First-principles data

Task: estimate the SevenNet-l3i5+D3(BJ) (machine-learned potential) result for Cu₂GaAlO₄ [P3̄m1, trigonal].
Answer: shear modulus (Hill average) 64.68 GPa, Young's modulus (Hill average) 172.2 GPa, elastic constant C11 249.4 GPa, elastic constant C12 79.95 GPa, elastic constant C13 109.9 GPa and elastic constant C33 542.2 GPa

Q: What does SevenNet-0+D3(BJ) (machine-learned potential) give for Sn₂PtS₅Se [Cm, monoclinic]?
A: The shear modulus (Hill average) is 18.50 GPa, the Young's modulus (Hill average) is 48.62 GPa and the Poisson's ratio (Hill average) is 0.314.